Computed values

tetragonal CsRbMgI4 in I4mm by PBEsol (remark: doubtful: two programs disagree under PBEsol) -> harmonic mean of the directional hole effective masses 1.083 m_e, νH 0.328, polycrystalline shear wave velocity 1.135 km/s, Debye temperature ΘD from the average sound velocity 107.6 K
orthorhombic SnTeS4 in Pmn21 by TASK -> harmonic mean of the directional hole effective masses 0.761 m_e
triclinic CuAg3Sn2S4Se2 in P1 by r2SCAN (remark: doubtful: the gap is so narrow that the bands may be inverted) -> harmonic mean of the directional hole effective masses 0.170 m_e
HfSn4S9Se in Cm, sheet, 2 layers by r2SCAN+D3(BJ) -> harmonic mean of the directional hole effective masses 0.314 m_e
Ca2ScTaO6 in Fm-3m by r2SCAN (remark: doubtful) -> harmonic mean of the directional hole effective masses 1.283 m_e
triclinic W2RuSe4 in P-1 by vdW-DF2 -> harmonic mean of the directional hole effective masses 0.828 m_e
trigonal RbLiSnF6 in P312 by PBEsol (remark: doubtful) -> harmonic mean of the directional hole effective masses 8.429 m_e
tetragonal KLiAgVO4 in I-4 by TASK (remark: doubtful) -> harmonic mean of the directional hole effective masses 4.596 m_e
orthorhombic yttrium tantalate (YTaO4) in Pmn21 by PBEsol -> harmonic mean of the directional hole effective masses 3.340 m_e
Al3GaTeSe3 in Cm by rev-vdW-DF2 -> harmonic mean of the directional hole effective masses 0.305 m_e
monoclinic tritin tetroxide (Sn3O4) in P21/c by r2SCAN+rVV10 -> harmonic mean of the directional hole effective masses 2.464 m_e
trigonal PbB2O3F2 in P31m by TASK (remark: doubtful) -> harmonic mean of the directional hole effective masses 1.825 m_e